First-principles data

r2SCAN+rVV10 predicts that the point defect Bi_{Se} (site 6 of 6) in InSe3 in P1 (2.78% Bi) has a computed maximum gap around the Fermi energy of 0.545 eV and a computed energy gap between occupied and unoccupied states of 0.545 eV.